Within HSE06+D3(BJ), rhombohedral boron monoselenide (R-3m) (0.5 GPa) is found to have a volume of 15 Å³/atom.